Computed values

r2SCAN+rVV10 predicts that SbAsTe2Se in P3m1 has a bulk modulus B of 34 GPa.